Relaxed structures from a DFT study of the reaction O-Si(SiCl3)Cl2* + tBuOH → O-Si(SiCl3)Cl(OtBu)* + HCl (co-reactant's ligand exchange; following O-H* + Si2Cl6 → O-Si(SiCl3)Cl2* + HCl; the grafted Si is bonded to one O of the surface; SiCl3 = trichlorosilyl) on α-cristobalite SiO2(101) with 4.9 single silanols per nm²

They can include metastable forms, forms that only their symmetry keeps from distorting, and reference structures, such as a clean host or a free molecule. Many lattices were held, and may come from another functional. Learned potentials proposed many of the starting structures, and made any amorphous part.

A slab (4 C, 5 Cl, 25 H, 65 O and 34 Si atoms), relaxed in r2SCAN+rVV10 with the first 40 atoms held:
133
Lattice="12.8567 0 0 -2.0524 12.6918 0 0 0 25" pbc="T T F"
H 7.08 2.814 6
H 3.353 5.987 6
H -0.375 9.16 6
H 8.755 12.333 6
H 1.73 0.184 6.474
H 10.859 3.357 6.474
H 7.132 6.53 6.474
H 3.405 9.703 6.474
O 5.86 1.102 7.332
O 2.133 4.275 7.332
O 11.262 7.448 7.332
O 7.535 10.621 7.332
Si 6.589 2.542 7.355
Si 2.862 5.715 7.355
Si -0.866 8.888 7.355
Si 8.264 12.061 7.355
Si 2.254 0.294 7.843
O 9.266 0.518 7.774
Si 11.383 3.467 7.843
O 5.539 3.691 7.774
Si 7.656 6.64 7.843
O 1.812 6.864 7.774
Si 3.929 9.813 7.843
O 10.942 10.037 7.774
O 0 2.816 7.898
O 9.129 5.989 7.898
O 5.402 9.162 7.898
O 1.675 12.335 7.898
Si 5.232 0.017 8.345
O 2.383 1.84 8.29
Si 1.505 3.19 8.345
O 11.512 5.013 8.29
Si 10.634 6.363 8.345
O 7.785 8.186 8.29
Si 6.907 9.536 8.345
O 4.058 11.358 8.29
O 7.806 2.577 8.414
O 4.078 5.75 8.414
O 0.351 8.923 8.414
O 9.48 12.096 8.414
Si 9.108 1.721 8.849
Si 10.778 11.239 8.849
O 10.409 2.677 8.866
Si 5.376 4.891 8.857
O 6.68 5.847 8.866
Si 1.648 8.068 8.853
O 2.957 9.016 8.868
O -0.772 12.19 8.867
O 5.277 0.642 9.83
O 1.548 3.839 9.82
O 10.651 7.004 9.827
O 6.928 10.14 9.843
O 8.938 1.137 10.346
O 10.55 10.673 10.341
O 5.177 4.314 10.355
O 1.416 7.523 10.356
O 0.142 2.115 11.201
O 9.198 5.341 11.24
O 1.84 11.611 11.249
Si 4.63 0.358 11.277
Si 0.896 3.548 11.261
Si 9.997 6.75 11.278
O 5.496 8.486 11.324
Si 6.309 9.886 11.308
O 3.584 1.539 11.614
O -0.153 4.721 11.617
O 8.993 7.958 11.645
O 5.289 11.1 11.65
Si 9.457 1.37 11.863
Si 5.665 4.479 11.894
Si 1.924 7.667 11.885
Si -1.754 10.851 11.852
O 3.397 7.03 12.025
O -0.288 10.195 11.973
O 10.921 0.745 12.107
O 7.146 3.87 12.092
O 9.559 2.934 12.231
O 5.761 6.035 12.319
O -1.609 12.408 12.265
O 5.806 0.403 12.393
Si 12.473 1.099 12.357
O 2.059 3.561 12.385
Si 8.68 4.286 12.363
O 11.174 6.731 12.388
Si 4.922 7.409 12.398
O 2.045 9.207 12.379
O 7.474 9.914 12.425
Si 1.225 10.611 12.374
Si 5.099 12.277 12.73
O 8.41 0.588 12.822
Si 3.36 2.67 12.755
O 4.641 3.654 12.839
Si -0.376 5.854 12.754
O 0.901 6.843 12.833
Si 8.819 9.085 12.804
O 10.082 10.091 12.843
O -0.164 1.813 13.808
O 8.828 4.936 13.843
O 1.353 11.409 13.771
O 5.115 7.961 13.913
H 4.806 8.844 14.14
H 0.741 1.77 14.155
O 3 1.937 14.164
O -0.701 5.144 14.184
H 9.726 5.107 14.159
O 4.934 11.575 14.195
H 3.317 1.027 14.267
H -0.457 4.214 14.273
O 8.722 8.437 14.282
H 8.049 7.765 14.431
H -0.264 8.865 14.352
H 1.259 10.93 14.638
H 2.015 7.985 15.058
C -0.604 8.848 15.391
Cl 8.576 11.794 15.378
H -1.154 7.917 15.543
H -1.295 9.68 15.546
Cl 9.269 2.127 15.724
Si 5.041 11.963 15.757
H 1.167 6.864 16.128
C 1.61 7.862 16.065
O 1.165 10.247 16.126
Si 9.177 0.182 16.303
Cl 5.61 0.575 16.265
C 0.567 8.931 16.354
H 1.992 10.294 16.623
H 2.435 7.915 16.783
Cl 4.753 10.217 16.793
C 0.095 8.876 17.799
H -0.365 7.908 18.015
H -0.641 9.662 17.989
Cl 9.43 0.076 18.321
H 0.936 9.011 18.486

A slab (4 C, 5 Cl, 25 H, 65 O and 34 Si atoms), relaxed in r2SCAN+rVV10 with the first 40 atoms held:
133
Lattice="12.8567 0 0 -2.0524 12.6918 0 0 0 25" pbc="T T F"
H 7.08 2.814 6
H 3.353 5.987 6
H -0.375 9.16 6
H 8.755 12.333 6
H 1.73 0.184 6.474
H 10.859 3.357 6.474
H 7.132 6.53 6.474
H 3.405 9.703 6.474
O 5.86 1.102 7.332
O 2.133 4.275 7.332
O 11.262 7.448 7.332
O 7.535 10.621 7.332
Si 6.589 2.542 7.355
Si 2.862 5.715 7.355
Si -0.866 8.888 7.355
Si 8.264 12.061 7.355
Si 2.254 0.294 7.843
O 9.266 0.518 7.774
Si 11.383 3.467 7.843
O 5.539 3.691 7.774
Si 7.656 6.64 7.843
O 1.812 6.864 7.774
Si 3.929 9.813 7.843
O 10.942 10.037 7.774
O 0 2.816 7.898
O 9.129 5.989 7.898
O 5.402 9.162 7.898
O 1.675 12.335 7.898
Si 5.232 0.017 8.345
O 2.383 1.84 8.29
Si 1.505 3.19 8.345
O 11.512 5.013 8.29
Si 10.634 6.363 8.345
O 7.785 8.186 8.29
Si 6.907 9.536 8.345
O 4.058 11.358 8.29
O 7.806 2.577 8.414
O 4.078 5.75 8.414
O 0.351 8.923 8.414
O 9.48 12.096 8.414
Si 9.109 1.722 8.848
O 10.41 2.678 8.866
Si 5.378 4.89 8.856
O 6.68 5.848 8.866
Si 1.649 8.065 8.858
O 2.955 9.018 8.867
Si 10.777 11.238 8.85
O -0.773 12.19 8.868
O 5.268 0.65 9.826
O 1.534 3.832 9.825
O 10.665 7.013 9.819
O 6.91 10.155 9.838
O 10.537 10.674 10.344
O 8.938 1.154 10.351
O 5.19 4.301 10.35
O 1.44 7.507 10.361
O 0.113 2.137 11.234
O 9.175 5.356 11.203
O 1.762 11.663 11.228
Si 4.59 0.39 11.262
Si 0.874 3.568 11.268
Si 9.98 6.762 11.251
O 5.473 8.513 11.313
Si 6.266 9.922 11.298
O 3.565 1.596 11.582
O -0.164 4.758 11.609
O 8.969 7.972 11.588
O 5.263 11.148 11.633
Si 9.428 1.397 11.875
Si 5.657 4.507 11.89
Si 1.913 7.695 11.902
Si 11.058 10.852 11.865
O -0.33 10.209 12.015
O 10.887 0.772 12.147
O 7.139 3.911 12.139
O 3.382 7.067 12.111
O 9.543 2.963 12.243
O 5.759 6.072 12.263
O 2.02 9.25 12.325
O -1.663 12.409 12.28
O 5.752 0.425 12.391
Si 12.443 1.114 12.384
O 2.033 3.589 12.399
Si 8.679 4.323 12.357
O 11.134 6.755 12.385
Si 4.919 7.446 12.413
O 7.441 9.95 12.411
Si 1.195 10.641 12.36
Si 3.346 2.705 12.744
Si -0.403 5.89 12.745
Si 5.053 12.309 12.73
O 8.356 0.633 12.818
O 4.621 3.697 12.836
O 0.864 6.887 12.84
Si 8.756 9.075 12.758
O 10.029 10.073 12.845
O -0.168 1.806 13.841
O 8.914 5.033 13.81
O 1.352 11.432 13.76
O 5.053 8.05 13.908
O 3 1.944 14.144
H 9.829 5.008 14.133
H 3.332 1.037 14.231
H 0.75 1.783 14.154
O -0.769 5.17 14.164
H 8.668 7.387 14.223
H 5.935 8.246 14.245
O 8.469 8.332 14.177
O 4.888 11.623 14.192
H -0.42 4.282 14.31
H -0.675 9.212 14.483
H 1.333 10.91 14.609
H -0.878 11.605 15.278
Cl 8.46 11.91 15.308
C -0.754 8.894 15.526
H -0.237 7.938 15.637
H 11.042 8.756 15.749
Cl 9.06 2.184 15.772
Si 4.967 11.896 15.772
O 1.234 10.082 16.013
Si 9.05 0.221 16.31
C -0.86 11.278 16.322
Cl 5.45 0.385 16.358
C -0.153 9.935 16.456
Cl 4.826 10.117 16.748
H 1.722 10.568 16.691
H 10.965 11.205 16.674
H -0.352 12.045 16.917
C -0.145 9.457 17.899
H 0.411 8.521 17.988
Cl 9.401 0.086 18.314
H -1.166 9.292 18.251
H 0.316 10.204 18.554

A slab (4 C, 5 Cl, 25 H, 65 O and 34 Si atoms), relaxed in r2SCAN+rVV10 with the first 40 atoms held:
133
Lattice="12.8567 0 0 -2.0524 12.6918 0 0 0 25" pbc="T T F"
H 7.08 2.814 6
H 3.353 5.987 6
H -0.375 9.16 6
H 8.755 12.333 6
H 1.73 0.184 6.474
H 10.859 3.357 6.474
H 7.132 6.53 6.474
H 3.405 9.703 6.474
O 5.86 1.102 7.332
O 2.133 4.275 7.332
O 11.262 7.448 7.332
O 7.535 10.621 7.332
Si 6.589 2.542 7.355
Si 2.862 5.715 7.355
Si -0.866 8.888 7.355
Si 8.264 12.061 7.355
Si 2.254 0.294 7.843
O 9.266 0.518 7.774
Si 11.383 3.467 7.843
O 5.539 3.691 7.774
Si 7.656 6.64 7.843
O 1.812 6.864 7.774
Si 3.929 9.813 7.843
O 10.942 10.037 7.774
O 0 2.816 7.898
O 9.129 5.989 7.898
O 5.402 9.162 7.898
O 1.675 12.335 7.898
Si 5.232 0.017 8.345
O 2.383 1.84 8.29
Si 1.505 3.19 8.345
O 11.512 5.013 8.29
Si 10.634 6.363 8.345
O 7.785 8.186 8.29
Si 6.907 9.536 8.345
O 4.058 11.358 8.29
O 7.806 2.577 8.414
O 4.078 5.75 8.414
O 0.351 8.923 8.414
O 9.48 12.096 8.414
Si 9.11 1.723 8.849
Si 1.651 8.062 8.848
O 10.41 2.679 8.865
Si 5.378 4.893 8.851
O 6.68 5.85 8.865
O 2.952 9.022 8.867
Si 10.778 11.237 8.855
O -0.774 12.192 8.867
O 5.239 0.632 9.839
O 1.533 3.835 9.825
O 10.671 7.029 9.812
O 6.896 10.181 9.829
O 5.192 4.315 10.35
O 1.471 7.427 10.321
O 10.558 10.662 10.348
O 8.948 1.158 10.353
O 9.169 5.391 11.19
Si 9.976 6.795 11.242
Si 4.566 0.448 11.294
O 0.109 2.171 11.259
Si 0.869 3.601 11.272
O 5.43 8.579 11.304
Si 6.247 9.978 11.29
O 1.666 11.769 11.337
O 3.603 1.708 11.599
O -0.164 4.801 11.597
O 8.965 8.009 11.569
O 5.256 11.206 11.645
Si 1.933 7.696 11.849
Si 9.437 1.425 11.875
Si 5.681 4.561 11.875
Si 11.064 10.853 11.877
O 7.15 3.947 12.127
O 2.067 9.274 12.116
O -0.333 10.207 12.07
O 10.889 0.791 12.164
O 9.559 2.997 12.217
O 5.806 6.136 12.211
O 3.394 7.071 12.151
Si 8.694 4.353 12.346
O -1.659 12.42 12.251
O 5.74 0.469 12.414
Si 12.451 1.121 12.392
O 2.025 3.654 12.407
O 11.124 6.787 12.382
Si 4.933 7.48 12.389
O 7.425 9.989 12.397
Si 1.204 10.614 12.386
Si -0.402 5.937 12.73
Si 8.735 9.104 12.743
Si 5.049 12.365 12.749
O 8.347 0.695 12.82
Si 3.361 2.812 12.76
O 0.859 6.948 12.806
O 10.012 10.091 12.847
O 4.628 3.816 12.852
O 8.933 5.063 13.796
O -0.148 1.782 13.86
O 5.119 8.078 13.897
O 1.455 11.138 13.889
O 8.373 8.349 14.14
H 0.763 1.732 14.185
O 3.017 2.101 14.184
H 9.829 4.984 14.156
O -0.737 5.238 14.164
H 6.024 8.265 14.188
O 4.909 11.697 14.222
H 8.692 7.444 14.252
H -0.306 4.401 14.368
H 3.585 1.389 14.501
H 1.918 10.483 14.465
H 2.183 6.534 14.828
H 3.636 8.81 14.867
H 0.327 8.204 15.207
O 2.771 9.127 15.18
Cl 6.854 2.824 15.319
Cl 9.964 1.641 15.599
H 3.678 6.64 15.783
C 2.594 6.785 15.808
Si 5.007 12.064 15.789
Si 8.041 1.439 16.235
C 2.25 8.22 16.187
C 0.748 8.449 16.186
H 0.522 9.496 16.408
H 2.179 6.092 16.545
Cl 3.132 12.276 16.574
Cl 6.007 10.562 16.729
H 0.262 7.825 16.94
H 3.944 8.436 17.517
C 2.859 8.573 17.539
H 2.65 9.614 17.794
Cl 7.995 1.742 18.249
H 2.451 7.931 18.324

A slab (4 C, 4 Cl, 24 H, 65 O and 34 Si atoms), relaxed in r2SCAN+rVV10 with the first 40 atoms held:
131
Lattice="12.8567 0 0 -2.0524 12.6918 0 0 0 25" pbc="T T F"
H 7.08 2.814 6
H 3.353 5.987 6
H -0.375 9.16 6
H 8.755 12.333 6
H 1.73 0.184 6.474
H 10.859 3.357 6.474
H 7.132 6.53 6.474
H 3.405 9.703 6.474
O 5.86 1.102 7.332
O 2.133 4.275 7.332
O 11.262 7.448 7.332
O 7.535 10.621 7.332
Si 6.589 2.542 7.355
Si 2.862 5.715 7.355
Si -0.866 8.888 7.355
Si 8.264 12.061 7.355
Si 2.254 0.294 7.843
O 9.266 0.518 7.774
Si 11.383 3.467 7.843
O 5.539 3.691 7.774
Si 7.656 6.64 7.843
O 1.812 6.864 7.774
Si 3.929 9.813 7.843
O 10.942 10.037 7.774
O 0 2.816 7.898
O 9.129 5.989 7.898
O 5.402 9.162 7.898
O 1.675 12.335 7.898
Si 5.232 0.017 8.345
O 2.383 1.84 8.29
Si 1.505 3.19 8.345
O 11.512 5.013 8.29
Si 10.634 6.363 8.345
O 7.785 8.186 8.29
Si 6.907 9.536 8.345
O 4.058 11.358 8.29
O 7.806 2.577 8.414
O 4.078 5.75 8.414
O 0.351 8.923 8.414
O 9.48 12.096 8.414
Si 9.108 1.721 8.852
O 10.409 2.677 8.865
Si 5.378 4.891 8.853
O 6.68 5.848 8.866
Si 1.652 8.066 8.857
O 2.955 9.021 8.866
Si 10.777 11.238 8.852
O -0.774 12.191 8.867
O 5.25 0.651 9.829
O 1.528 3.844 9.817
O 10.662 7.007 9.823
O 6.919 10.172 9.827
O 5.187 4.295 10.344
O 10.547 10.668 10.345
O 8.931 1.155 10.355
O 1.463 7.508 10.363
O 0.091 2.164 11.23
O 9.178 5.358 11.227
O 1.721 11.696 11.243
Si 4.575 0.412 11.272
Si 0.856 3.593 11.256
Si 9.977 6.768 11.259
O 5.451 8.539 11.27
Si 6.251 9.947 11.276
O 3.567 1.63 11.602
O -0.174 4.794 11.586
O 8.965 7.981 11.586
O 5.249 11.175 11.592
Si 9.41 1.384 11.887
Si 5.657 4.524 11.878
Si 1.924 7.712 11.905
Si 11.047 10.865 11.873
O 7.13 3.918 12.14
O -0.341 10.229 12.055
O 10.877 0.773 12.152
O 5.772 6.095 12.216
O 3.393 7.099 12.162
O 9.523 2.951 12.261
O 2.026 9.273 12.315
O -1.67 12.429 12.26
O 5.739 0.431 12.399
Si 12.432 1.13 12.377
O 2.019 3.635 12.378
Si 8.672 4.318 12.371
O 11.131 6.774 12.395
Si 4.946 7.472 12.391
O 7.418 9.964 12.396
Si 1.185 10.654 12.371
Si 3.33 2.758 12.742
Si -0.402 5.91 12.741
Si 8.734 9.091 12.748
Si 5.035 12.299 12.734
O 8.347 0.611 12.829
O 4.608 3.746 12.837
O 0.865 6.913 12.84
O 10.006 10.088 12.841
O -0.174 1.825 13.831
O 8.892 5.016 13.831
O 1.357 11.39 13.806
O 5.165 8.088 13.873
H 0.744 1.798 14.145
O 4.832 11.551 14.149
O 2.936 2.057 14.157
H 9.796 4.971 14.176
O -0.74 5.175 14.157
H 6.076 8.236 14.167
O 8.4 8.348 14.158
H -0.394 4.283 14.284
H 8.69 7.432 14.254
H 3.372 1.232 14.405
H 1.904 10.934 14.475
H 2.946 7.631 15.313
H 0.83 8.957 15.256
O 3.105 10.247 15.622
Cl 6.771 2.047 15.674
Si 4.453 11.156 15.655
C 3.102 7.939 16.349
C 1.01 9.309 16.276
H 0.583 10.309 16.387
H 4.175 7.939 16.546
Cl 6.058 10.207 16.492
C 2.496 9.309 16.591
Si 6.08 0.478 16.78
Cl 4.046 0.718 16.968
H 2.624 7.21 17.008
H 0.492 8.633 16.96
C 2.751 9.802 18.007
H 3.82 9.832 18.235
H 2.32 10.794 18.16
Cl 6.895 0.55 18.647
H 2.283 9.119 18.719

A slab (4 C, 4 Cl, 24 H, 65 O and 34 Si atoms), relaxed in r2SCAN+rVV10 with the first 40 atoms held:
131
Lattice="12.8567 0 0 -2.0524 12.6918 0 0 0 25" pbc="T T F"
H 7.08 2.814 6
H 3.353 5.987 6
H -0.375 9.16 6
H 8.755 12.333 6
H 1.73 0.184 6.474
H 10.859 3.357 6.474
H 7.132 6.53 6.474
H 3.405 9.703 6.474
O 5.86 1.102 7.332
O 2.133 4.275 7.332
O 11.262 7.448 7.332
O 7.535 10.621 7.332
Si 6.589 2.542 7.355
Si 2.862 5.715 7.355
Si -0.866 8.888 7.355
Si 8.264 12.061 7.355
Si 2.254 0.294 7.843
O 9.266 0.518 7.774
Si 11.383 3.467 7.843
O 5.539 3.691 7.774
Si 7.656 6.64 7.843
O 1.812 6.864 7.774
Si 3.929 9.813 7.843
O 10.942 10.037 7.774
O 0 2.816 7.898
O 9.129 5.989 7.898
O 5.402 9.162 7.898
O 1.675 12.335 7.898
Si 5.232 0.017 8.345
O 2.383 1.84 8.29
Si 1.505 3.19 8.345
O 11.512 5.013 8.29
Si 10.634 6.363 8.345
O 7.785 8.186 8.29
Si 6.907 9.536 8.345
O 4.058 11.358 8.29
O 7.806 2.577 8.414
O 4.078 5.75 8.414
O 0.351 8.923 8.414
O 9.48 12.096 8.414
Si 9.108 1.722 8.851
O 10.41 2.677 8.865
Si 5.378 4.891 8.853
O 6.679 5.849 8.865
Si 1.65 8.065 8.853
O 2.954 9.019 8.867
Si 10.779 11.238 8.854
O -0.773 12.192 8.866
O 5.245 0.643 9.832
O 1.533 3.847 9.816
O 10.671 7.014 9.818
O 6.908 10.157 9.837
O 5.191 4.3 10.346
O 1.444 7.488 10.348
O 8.936 1.161 10.356
O 10.566 10.67 10.35
O 0.106 2.159 11.223
O 9.165 5.376 11.207
Si 9.976 6.779 11.248
Si 4.583 0.418 11.284
Si 0.86 3.592 11.253
O 5.435 8.557 11.323
Si 6.257 9.952 11.299
O 1.737 11.699 11.292
O 3.574 1.639 11.606
O -0.181 4.782 11.584
O 8.973 7.999 11.567
O 5.276 11.197 11.621
Si 9.425 1.409 11.881
Si 5.666 4.531 11.879
Si 1.918 7.685 11.885
Si 11.062 10.867 11.881
O 10.886 0.785 12.146
O 7.139 3.922 12.137
O 3.381 7.051 12.116
O -0.327 10.234 12.081
O 9.547 2.979 12.241
O 5.782 6.103 12.222
O 2.044 9.248 12.276
O -1.661 12.431 12.266
O 5.756 0.459 12.4
Si 12.442 1.133 12.375
O 2.021 3.638 12.38
Si 8.679 4.335 12.358
O 11.124 6.769 12.39
Si 4.917 7.456 12.402
O 7.428 9.958 12.415
Si 1.208 10.627 12.395
Si 3.336 2.77 12.744
Si -0.411 5.902 12.735
Si 5.057 12.339 12.745
O 8.358 0.661 12.836
O 4.616 3.755 12.839
O 0.857 6.901 12.828
Si 8.751 9.087 12.752
O 10.015 10.094 12.844
O -0.168 1.836 13.827
O 8.907 5.04 13.814
O 5.047 8.03 13.913
O 1.389 11.284 13.867
H 0.745 1.795 14.153
O 2.946 2.072 14.163
H 9.812 4.993 14.156
O -0.751 5.167 14.151
H 8.705 7.386 14.207
O 8.458 8.319 14.153
O 4.853 11.643 14.181
H -0.412 4.272 14.273
H 5.931 8.224 14.252
H 3.461 1.311 14.455
H 2.058 10.89 14.46
H 1.149 8.802 15.077
H 2.61 7.792 15.15
C 1.874 8.334 15.747
O 3.287 10.245 15.666
Si 4.664 11.097 15.675
Cl 6.338 10.045 16.202
H 1.338 7.62 16.377
Cl 8.205 1.512 16.608
C 2.565 9.373 16.613
H 0.915 10.77 16.642
Cl 4.902 1.305 16.718
H 4.268 8.105 17.025
Si 6.647 0.278 17.055
C 1.568 10.251 17.349
C 3.543 8.715 17.568
H 0.945 9.637 18.004
H 2.081 10.994 17.967
H 4.079 9.455 18.169
H 2.989 8.067 18.251
Cl 4.67 12.489 19.039

A slab (4 C, 4 Cl, 24 H, 65 O and 34 Si atoms), relaxed in r2SCAN+rVV10 with the first 40 atoms held:
131
Lattice="12.8567 0 0 -2.0524 12.6918 0 0 0 25" pbc="T T F"
H 7.08 2.814 6
H 3.353 5.987 6
H -0.375 9.16 6
H 8.755 12.333 6
H 1.73 0.184 6.474
H 10.859 3.357 6.474
H 7.132 6.53 6.474
H 3.405 9.703 6.474
O 5.86 1.102 7.332
O 2.133 4.275 7.332
O 11.262 7.448 7.332
O 7.535 10.621 7.332
Si 6.589 2.542 7.355
Si 2.862 5.715 7.355
Si -0.866 8.888 7.355
Si 8.264 12.061 7.355
Si 2.254 0.294 7.843
O 9.266 0.518 7.774
Si 11.383 3.467 7.843
O 5.539 3.691 7.774
Si 7.656 6.64 7.843
O 1.812 6.864 7.774
Si 3.929 9.813 7.843
O 10.942 10.037 7.774
O 0 2.816 7.898
O 9.129 5.989 7.898
O 5.402 9.162 7.898
O 1.675 12.335 7.898
Si 5.232 0.017 8.345
O 2.383 1.84 8.29
Si 1.505 3.19 8.345
O 11.512 5.013 8.29
Si 10.634 6.363 8.345
O 7.785 8.186 8.29
Si 6.907 9.536 8.345
O 4.058 11.358 8.29
O 7.806 2.577 8.414
O 4.078 5.75 8.414
O 0.351 8.923 8.414
O 9.48 12.096 8.414
Si 9.109 1.722 8.85
O 10.41 2.677 8.865
Si 5.378 4.891 8.854
O 6.679 5.848 8.866
Si 1.649 8.065 8.853
O 2.954 9.019 8.867
Si 10.779 11.238 8.854
O -0.773 12.192 8.866
O 5.249 0.644 9.832
O 1.532 3.845 9.817
O 10.67 7.013 9.818
O 6.908 10.154 9.838
O 5.19 4.301 10.347
O 1.441 7.491 10.349
O 8.935 1.161 10.355
O 10.563 10.672 10.35
O 0.104 2.156 11.223
O 9.164 5.374 11.207
Si 9.975 6.777 11.248
Si 4.582 0.412 11.279
Si 0.859 3.589 11.254
O 5.438 8.55 11.326
Si 6.257 9.946 11.3
O 1.738 11.692 11.276
O 3.571 1.63 11.602
O -0.181 4.78 11.585
O 8.972 7.997 11.569
O 5.275 11.191 11.622
Si 9.423 1.409 11.881
Si 5.663 4.527 11.882
Si 1.914 7.685 11.886
Si 11.059 10.867 11.881
O 10.883 0.784 12.148
O 7.137 3.921 12.139
O 3.378 7.05 12.113
O -0.329 10.235 12.077
O 9.545 2.978 12.242
O 5.776 6.097 12.231
O 2.04 9.247 12.282
O -1.664 12.431 12.27
O 5.751 0.448 12.401
Si 12.439 1.132 12.376
O 2.021 3.632 12.379
Si 8.678 4.335 12.358
O 11.123 6.766 12.39
Si 4.912 7.452 12.405
O 7.428 9.956 12.416
Si 1.207 10.628 12.387
Si 3.334 2.76 12.741
Si -0.412 5.899 12.736
Si 5.056 12.333 12.744
O 8.354 0.66 12.833
O 4.615 3.744 12.838
O 0.855 6.9 12.83
Si 8.75 9.085 12.754
O 10.015 10.092 12.844
O -0.172 1.837 13.828
O 8.905 5.04 13.814
O 5.033 8.029 13.915
O 1.387 11.303 13.852
H 0.743 1.799 14.151
O 2.943 2.053 14.156
H 9.81 4.991 14.157
O -0.753 5.164 14.152
H 8.702 7.384 14.208
O 8.46 8.318 14.156
O 4.862 11.639 14.183
H -0.417 4.266 14.272
H 5.913 8.224 14.262
H 3.427 1.26 14.416
H 2.057 10.917 14.45
H 1.117 8.847 15.076
H 2.56 7.817 15.206
O 3.263 10.279 15.668
Si 4.658 11.104 15.679
C 1.822 8.389 15.773
Cl 6.306 10.019 16.22
H 1.263 7.702 16.413
Cl 5.025 1.416 16.639
C 2.512 9.442 16.623
H 0.876 10.855 16.579
Cl 8.336 1.421 16.681
Si 6.686 0.288 17.057
H 4.186 8.16 17.107
C 1.512 10.354 17.314
C 3.462 8.799 17.616
H 2.022 11.112 17.916
H 0.872 9.768 17.978
H 3.999 9.549 18.203
H 2.885 8.183 18.31
Cl 4.594 12.499 19.043

A slab (4 C, 4 Cl, 24 H, 65 O and 34 Si atoms), relaxed in r2SCAN+rVV10 with the first 40 atoms held:
131
Lattice="12.8567 0 0 -2.0524 12.6918 0 0 0 25" pbc="T T F"
H 7.08 2.814 6
H 3.353 5.987 6
H -0.375 9.16 6
H 8.755 12.333 6
H 1.73 0.184 6.474
H 10.859 3.357 6.474
H 7.132 6.53 6.474
H 3.405 9.703 6.474
O 5.86 1.102 7.332
O 2.133 4.275 7.332
O 11.262 7.448 7.332
O 7.535 10.621 7.332
Si 6.589 2.542 7.355
Si 2.862 5.715 7.355
Si -0.866 8.888 7.355
Si 8.264 12.061 7.355
Si 2.254 0.294 7.843
O 9.266 0.518 7.774
Si 11.383 3.467 7.843
O 5.539 3.691 7.774
Si 7.656 6.64 7.843
O 1.812 6.864 7.774
Si 3.929 9.813 7.843
O 10.942 10.037 7.774
O 0 2.816 7.898
O 9.129 5.989 7.898
O 5.402 9.162 7.898
O 1.675 12.335 7.898
Si 5.232 0.017 8.345
O 2.383 1.84 8.29
Si 1.505 3.19 8.345
O 11.512 5.013 8.29
Si 10.634 6.363 8.345
O 7.785 8.186 8.29
Si 6.907 9.536 8.345
O 4.058 11.358 8.29
O 7.806 2.577 8.414
O 4.078 5.75 8.414
O 0.351 8.923 8.414
O 9.48 12.096 8.414
Si 9.109 1.722 8.851
O 10.41 2.678 8.865
Si 5.378 4.891 8.853
O 6.679 5.849 8.866
Si 1.65 8.065 8.853
O 2.954 9.02 8.868
Si 10.779 11.238 8.853
O -0.773 12.192 8.867
O 5.244 0.644 9.833
O 1.531 3.845 9.817
O 10.671 7.015 9.818
O 6.909 10.158 9.837
O 5.193 4.301 10.346
O 1.445 7.486 10.348
O 10.561 10.668 10.348
O 8.938 1.161 10.356
O 0.104 2.16 11.229
O 9.169 5.376 11.208
Si 9.977 6.78 11.248
Si 4.583 0.419 11.285
Si 0.859 3.593 11.255
O 5.437 8.557 11.324
Si 6.259 9.952 11.299
O 1.739 11.7 11.291
O 3.575 1.64 11.611
O -0.179 4.785 11.585
O 8.972 7.999 11.567
O 5.277 11.197 11.622
Si 9.427 1.408 11.882
Si 5.67 4.533 11.878
Si 1.92 7.685 11.884
Si 11.062 10.864 11.877
O 7.142 3.923 12.139
O 3.384 7.051 12.118
O -0.326 10.23 12.068
O 10.887 0.783 12.151
O 9.549 2.978 12.241
O 5.786 6.104 12.22
O 2.047 9.248 12.273
O -1.659 12.428 12.262
O 5.756 0.457 12.402
Si 12.444 1.129 12.378
O 2.021 3.639 12.38
Si 8.683 4.335 12.359
O 11.126 6.772 12.39
Si 4.919 7.456 12.402
O 7.43 9.96 12.415
Si 1.207 10.624 12.391
Si 3.339 2.775 12.745
Si -0.41 5.905 12.736
Si 5.058 12.338 12.746
O 8.358 0.661 12.836
O 4.619 3.758 12.838
O 0.86 6.903 12.83
Si 8.752 9.087 12.752
O 10.019 10.091 12.844
O -0.163 1.823 13.833
O 8.911 5.039 13.815
O 5.051 8.029 13.914
O 1.377 11.275 13.865
H 0.752 1.783 14.155
O 2.948 2.086 14.169
H 9.818 4.993 14.155
O -0.754 5.175 14.153
H 8.704 7.387 14.207
O 8.457 8.319 14.153
O 4.857 11.641 14.183
H -0.391 4.292 14.293
H 5.936 8.219 14.253
H 3.486 1.351 14.486
H 2.053 10.889 14.456
H 1.171 8.778 15.064
H 2.635 7.78 15.195
O 3.279 10.254 15.669
Si 4.66 11.102 15.678
C 1.882 8.331 15.762
Cl 6.325 10.045 16.22
H 1.335 7.629 16.395
Cl 8.211 1.513 16.608
C 2.547 9.395 16.619
H 0.882 10.774 16.583
Cl 4.907 1.329 16.703
Si 6.644 0.29 17.051
H 4.246 8.144 17.101
C 1.526 10.28 17.315
C 3.508 8.767 17.611
H 2.019 11.043 17.924
H 0.898 9.674 17.973
H 4.03 9.526 18.202
H 2.943 8.137 18.301
Cl 4.651 12.512 19.039
